Calculated properties

wurtzite AlN (P63mc), Gd on Al's site, neutral by HSE06 hybrid DFT => d(Gd–N) for the 3 closest N atoms 2.15 angstrom, Gd–N stretching force constant for the 3 nearest N neighbors 13.0 eV/Å², separation between gadolinium and its 4th closest neighboring nitrogen atom 2.21 angstrom, bond-stretching force constant k between Gd and its 4th closest N atom 9.7 eV/Å²